## gas-phase dissociative ionization e⁻ + MoCpMe → MoMe + Cp⁺ + 2 e⁻
CCSD(T)//ωB97X-D3(BJ) results
remark: not checked against measurements; a large triples correction
thermochemical threshold energy at 0 K: 11.87 eV

## W at the (21-31) twin boundary in hcp Ru, 1.07 solute atoms per nm²
PBEsol results
remark: the same calculation in r2SCAN missed its lab check
segregation energy from its most stable site in bulk Ru (negative if bound) (most stable site): -0.27 eV

## amorphous Ga-Zn oxide (Ga:Zn = 1:2), O atom (bonded to 1 Ga and 3 Zn; 3.25 Å from the defect) at an O vacancy (charge +2; the missing O was bonded to 4 Zn; nearest metals Zn at 2.1 Å, Zn at 2.4 Å, Zn at 2.5 Å, Zn at 2.9 Å and Ga at 3.0 Å)
HSE06 on r2SCAN geometries results
remark: such values missed their lab check; a learned potential made the glass; includes a lasting rearrangement of the glass
quadrupole coupling C_Q of ¹⁷O: 3.09 MHz

## bare NiAl(110) surface, I atom (bonded to Ti, and to Al of the surface; one of 2 alike) of intact adsorbed TiI4, surface concentration Γ = 1.08 nm⁻²
PBEsol ΔSCF on r2SCAN+rVV10 geometries results
remark: its lab check passed, but had no case like this; at best metastable, as a reacted form is lower
core-level I 3d5/2 binding energy (from the Fermi level, calibrated to one measured line): 619.47 eV